Formula  Symmetry  System  Theory  Remark  Result
amorphous InGaZnO₄ quenched at 270 K/ps  -  11 O atoms (those within 4 Å of the defect) at interstitial H (charge -1; as H on metal; nearest metals In at 1.7 Å, Zn at 3.0 Å, Ga at 3.2 Å, Zn at 3.4 Å and Zn at 3.5 Å)  DFT-r2SCAN  not checked against measurements; a learned potential made the glass; usually not the lowest form at this charge; without the cell's charged background, about 0.2 eV higher per unit of positive charge  mean O 1s ΔBE (initial state, same atoms, defective minus defect-free) -0.20 eV
fully strained (unrelaxed in-plane) epitaxial Ir layer on V(110)  -  -  DFT-PBEsol  the same calculation in r2SCAN+rVV10 missed its lab check on wetting  incremental formation energy per atom of layer 1 vs. unstrained bulk metal (negative values indicate wetting) -0.56 eV; formation energy per atom of monolayer 2 relative to the unstrained bulk metal 0.65 eV; formation energy per atom of monolayer 3 relative to the unstrained bulk metal 0.46 eV; Δγ for the first monolayer, bulk-metal reference -1.44 J/m2; average energy per atom to desorb the whole first monolayer as free atoms 8.93 eV; burial energy per atom of the first monolayer, below the substrate's top layer 0.39 eV
amorphous InGaZnO_x (In/Ga/Zn molar ratio 1/1/4)  -  O atom (bonded to 1 In, 1 Ga and 2 Zn; 3.20 Å from the defect) at an O vacancy (charge +2; the missing O was bonded to 1 In and 3 Zn; nearest metals Zn at 2.0 Å, Zn at 2.3 Å, In at 2.4 Å, Zn at 2.6 Å and Zn at 3.3 Å)  DFT-r2SCAN  not checked against measurements; a learned potential made the glass; without the cell's charged background, about 0.2 eV higher per unit of positive charge; with the core hole its sign may differ  initial-state O 1s core-level binding energy shift relative to the O average in the defect-free film 0.19 eV; initial-state ΔBE(O 1s) vs. the same atom without the defect 0.36 eV
α-cristobalite SiO₂(101) slab bearing 4.9 single silanols (≡Si-OH) per square nanometer of surface  -  band of the rock of CH2 bonded to C and Si (mixed with the antisymmetric Si-O stretch of O bonded to C and Si; the higher in wavenumber of 2 such; one mode per cell) at the reacting site after the step O-H* + Si(nPr)(OMe)3 → O-Si(nPr)(OMe)2* + MeOH, 1.6 nm² cell  r2SCAN+rVV10  such values missed their lab check in r2SCAN+rVV10; the product may have lower forms  ν̃_harm 824 cm⁻¹
amorphous In-Ga-O with In:Ga = 3:1  -  O atom (bonded to 4 In; 3.55 Å from the defect) at interstitial H (charge +1; as a hydroxyl; nearest metals Ga at 2.4 Å, In at 2.5 Å, Ga at 2.5 Å, In at 2.5 Å and In at 2.6 Å)  LAK on r2SCAN geometries  such values missed their lab check; a learned potential made the glass; the structure isn't a minimum in HSE06  ¹⁷O quadrupole coupling C_Q (eQV_zz/h) 1.77 MHz
gas-phase abstraction Rh(Me-amd)(CO)2 + OH → Rh(CH3NC(CH2)NCH3)(CO)2 + H2O  -  Me-amd: N,N'-dimethylacetamidinate  transition-state theory with Eckart tunneling on ωB97M-V//ωB97X-D3(BJ)  not checked against measurements; overstated, as the saddle lies below the reactants  log10 k_HPL at 100 °C (k in cm³/molecule/s) -11.1; log10 k_HPL at 200 °C (k in cm³/molecule/s) -11.8; log10 k_HPL at 300 °C (k in cm³/molecule/s) -12.3; log10 k_HPL at 400 °C (k in cm³/molecule/s) -12.5
individual Ta atom on a free-standing 1H-MoTe₂ membrane with a single-atom Mo vacancy  -  where it lands  r2SCAN+rVV10  -  Bader charge of Ta 1.00 e; Hirshfeld magnetic moment of Ta 1.69 μ_B; total magnetic moment 3 μ_B; shortest Ta-Te distance 2.58 Å
the reaction cyclo[CCHCHCHCH]* + O* → cyclo[CCCHCHCH]* + OH* on Ru(10-11)  -  -  harmonic transition-state theory on optB88-vdW//rev-vdW-DF2  the same calculation in rev-vdW-DF2 missed its lab check on barriers  base-10 logarithm of the per-site forward rate constant in s⁻¹ at 200 °C and unit coverages -2.2; base-10 logarithm of the per-site forward rate constant in s⁻¹ at 300 °C and unit coverages 0.5; base-10 logarithm of the per-site forward rate constant in s⁻¹ at 400 °C and unit coverages 2.4; log10(k_rev/s⁻¹) at 300 °C, per site at unit coverages 4.4
Σ3 (221̄)/(001)[11̄0] asymmetric tilt grain boundary in CsCl-type RuAl  -  -  PBEsol + Landauer transport  the same calculation in r2SCAN missed its lab check on pure metals' clean boundaries  RA 1.62 fΩ m²; mean electron reflectance with the (221̄) grain as the incident side 69.5 %; mean electron reflectance with the (001) grain as the incident side 66.9 %; Landauer conductance per unit area 0.4211 ×10¹⁵ S/m²
β-Si₃N₄(0001) slab terminated by 6.0 NH₂ and 6.0 NH per square nanometer of surface  -  C atom (in C2H6ClSi; bonded to 3 H and Si; one of 2 alike) of the adsorbed product of the step N-H* + SiMe3Cl → N-SiMe2Cl* + CH4, coverage 0.67 per nm²  HSE06 ΔSCF on r2SCAN+rVV10 geometries  its lab check passed, but had no case like this; the product may have lower forms  binding energy E_b of the carbon 1s level with respect to the vacuum level of the surface without adsorbates (calibrated to one measured line) 288.54 eV
P-doped silica glass (PSG, atomic P/Si = 1/8, Si₃₂P₄O₇₄ supercell)  -  reaction Si-O + HBr → Si-Br + H-O of one molecule with one Si-O bond, at one 1.63 Å bond picked for a low transition state, with the attacked Si bonded to 4 O, and the leaving O to 2 Si at an angle of 127° to the bond, in the product  r2SCAN+rVV10  the glass is a bond-switching model  partial charge of the attacked silicon from Bader analysis 3.14 e; Bader effective charge of the departing O atom -1.46 e; Bader charge of the bromine from the molecule -0.67 e; AIM charge on the hydrogen atom being transferred 0.64 e
amorphous InGaZnO_x (In/Ga/Zn molar ratio 2/1/3)  -  Zn atom (bonded to 4 O; to 6 O without the defect; 3.15 Å from the defect) at interstitial H (charge -1; as a hydroxyl; nearest metals In at 2.5 Å, Zn at 2.7 Å, In at 2.8 Å, In at 2.8 Å and In at 3.1 Å)  DFT-r2SCAN  not checked against measurements; a learned potential made the glass; it may ionize in a larger cell; metals trap two of the electrons, and in HSE06 such forms are almost never as stable as charge +1; includes a lasting rearrangement of the glass; without the cell's charged background, about 0.2 eV higher per unit of positive charge; with the core hole its sign may differ  initial-state Zn 1s core-level binding energy shift relative to the Zn average in the defect-free film -0.09 eV; initial-state ΔBE(Zn 1s) vs. the same atom without the defect 0.38 eV
clean Si(001)-2×1 with a single As atom at the nearest non-bonded equivalent surface site  -  reaction Si2H6(g) → Si2H5* + H* (dissociative adsorption) at the two atoms of one dimer (bare Si and bare Si), 2.36 nm² cell  RPBE//r2SCAN+rVV10  r2SCAN+rVV10 missed its lab check on barriers  energy barrier measured from the adsorbed state 0.23 eV; saddle-point energy relative to the separated reactants 0.32 eV; barrier for the reverse reaction 2.00 eV; max(E_j − E_i) over all states i and later states j of the reaction path 0.32 eV
W at the coincidence interface of Ru(0001) with Ti-terminated TiN(111)  -  one solute atom per 1.01 nm², matched at 16:13 surface cells, rotated by 13.9°, TiN strained by 0.3% and 0.3%  DFT-r2SCAN  not checked against measurements; an idealized interface, with no sites tried inside the TiN  lowest segregation energy, referenced to a substitutional site in bulk Ru (negative values favour segregation) -0.11 eV
C15 Ni₂Y  -  r2SCAN structure  DFT-r2SCAN  -  ballistic conductance per unit area across the (001) plane 0.318 ×10¹⁵ S/m²; ballistic conductance per unit area across the (110) plane 0.334 ×10¹⁵ S/m²; ballistic conductance per unit area across the (111) plane 0.343 ×10¹⁵ S/m²
one He atom on free-standing graphene with a 21.8° tilt boundary of pentagons and heptagons  -  -  HSE06-D3(BJ) on r2SCAN+rVV10 geometries  r2SCAN+rVV10 missed its lab check on the few such cases measured  adsorption energy at the physisorption minimum (negative for binding) -0.018 eV
adatom of S on the S face on free-standing monolayer WSSe (Janus 2H)  -  -  dielectric-dependent range-separated hybrid r2SCAN  such values missed their lab check  acceptor ionization energy (0/-) 2.77 eV; charge-state transition level (0/-) under the CBM -0.01 eV; defect level ε(0/-1) with respect to the vacuum level -3.34 eV
protonolysis reaction MoCl₄(g) + CH₃OH(g) → Mo(CH₃O)Cl₃(g) + HCl(g)  -  -  ωB97X-D3(BJ)  -  entropy of reaction at 298 K and 1 bar 5.5 J/(mol K); ΔZPE of reaction -10.6 kJ/mol
Cl-covered Si(001)-2×1  -  band of the Ge-Cl stretch of Cl bonded to Ge (one mode per cell) at the reacting site before the step SiCl2(g) + Cl* → SiCl3* (at a surface Ge atom next to Ge), 2.4 nm² cell  rev-vdW-DF2  -  average interatomic distance in the bonds that stretch 2.179 Å
wurtzite-structure GaN with 4.17% of its cation sites occupied by B  -  (0001) film at 0% biaxial strain, one quasi-random Ga46B2N48 cell, uniform polarization reversal through the layered hexagonal structure  DFT-r2SCAN  -  ferroelectric polarization P_s along c, half of the total reversal 2P_s 135.9 μC/cm²
single gas-phase pair of neutral Sr and Au atoms  -  lowest electronic state found, relative to the separate atoms  scalar-relativistic r2SCAN  not checked against measurements  E_int at R = 1.4 Å 41.86 eV; E_int at R = 1.5 Å 26.98 eV; E_int at R = 1.6 Å 17.20 eV; E_int at R = 1.8 Å 6.188 eV; E_int at R = 2 Å 1.124 eV; E_int at R = 2.2 Å -1.281 eV
gaseous ReF3  -  name: rhenium trifluoride  PBE0-D3(BJ)//ωB97X-D3(BJ)  the singlet is spin-contaminated, so the true gap is probably about twice this  electronic energy of the singlet state with respect to the triplet state 0.38 eV
near-interface V_O in a SiO₂/Si₃N₄ stack  -  0.4 Å into the amorphous SiO2 from interface 1, at a site bonded to 2 Si  HISS  one site in one model; not converged with the cell's size; the same calculation in HSE06 missed its lab check  Fermi level above the amorphous Si₃N₄ VBM at which charge states +2 and 0 have equal formation energy 0.27 eV
an O vacancy with added S near the interface of amorphous SiO2 on amorphous InGaZnO4 (model 2)  -  6.6 Å into the amorphous InGaZnO4 from interface 1  HISS  one site in one model; a metastable level in HSE06; the same calculation in HSE06 missed its lab check  Fermi level above the amorphous InGaZnO₄ VBM at which charge states +1 and 0 have equal formation energy 1.05 eV
monoclinic HfO2  P21/c  As on O's site, on the O site with 3 Hf neighbours at a mean 2.08 Å, net spin 1 μB at charge +2 and 0 μB at charge +1, in a metastable form at charge +1  DFT-r2SCAN  it has rearranged away from the named sites; one charge is never the lowest (negative U); such values missed their lab check  luminescence band width at 0 K for capture of an electron by the defect with charge +2 0.49 eV
the aqueous cleavage of the Ge-S bond of Ge(OH)3-SGeH3 (a cluster model of sulfur-passivated germanium) by F⁻  -  3 further explicit waters, etchant at 1 mol/L, associative path  ωB97M-V/SMD//B3LYP-D4  this method missed its lab check  overall free-energy barrier ΔG‡ (25 °C, largest climb from the reactants or any earlier minimum) 46.9 kJ/mol; log10(k_Eyring/s⁻¹) per bond at 25 °C with 1 mol/L etchant 4.6; log10 of the bimolecular Eyring rate constant per bond (L mol⁻¹ s⁻¹, 25 °C, dilute limit) 4.6
graphite (0001)  -  one impact of a neutral 56 eV Ar atom, incident along the normal, on a line that passes 0.70 Å from C at the top and 0.72 Å from C at the top, slab at 0 K  r2SCAN molecular dynamics  one trajectory, not a mean  Ar projectile depth at deepest penetration (from the topmost host atom, positive downward) 2.93 Å; distance of closest approach between the projectile and any C atom 1.39 Å
the gas-phase dissociation AlMe2I⁻ → AlMe2 + I⁻  -  -  ωB97M-V//ωB97X-D3(BJ)  not checked against measurements  dissociation energy D_0 1.33 eV
Σ11 (441)/(-2-25)[1-10] asymmetric tilt grain boundary in CsCl-type NiAl  -  -  DFT-r2SCAN  -  shortest aluminum-aluminum distance 2.69 Å; minimum Al-Ni distance 2.24 Å; shortest nickel-nickel distance 2.40 Å
amorphous Ga-Zn-O with Ga:Zn = 5:1  -  Ga atom (with a share of the trapped electrons; neighbours O at 1.86, 1.88 and 1.98 Å; nearest metal Ga at 2.38 Å; 1.7 Å from the defect) at an O vacancy holding one H (charge -1; as H on metal; the missing O was bonded to 2 Ga and 2 Zn; nearest metals Ga at 1.4 Å, Ga at 1.7 Å, Ga at 2.1 Å, Ga at 3.0 Å and Ga at 3.6 Å)  DFT-r2SCAN  a learned potential made the glass; metals trap two of the electrons, and in HSE06 such forms are almost never as stable as charge +1  change in s-orbital occupation in the atomic sphere relative to the same atom in the defect-free structure 0.14
the gas-phase reaction Sc(NHMe)3 → ScH(NHMe)2 + HN=CH2  -  -  ωB97M-V//PBE0-D3(BJ)  not checked against measurements  molar enthalpy of reaction, Δ_rH_m, at 298 K 205.0 kJ/mol; reaction free energy at 298 K and 1 bar 159 kJ/mol; reaction free energy at 500 K and 1 bar 126 kJ/mol; reaction free energy at 700 K and 1 bar 93 kJ/mol
wurtzite AlN with 2.08% Li and 4.17% Hf on the cation sublattice  -  stress-free, one quasi-random Al45Hf2LiN48 cell  r2SCAN+rVV10  -  static dielectric constant in the c-plane, strain-clamped 8.06; static dielectric constant parallel to c at constant strain, ε_∥^S 9.84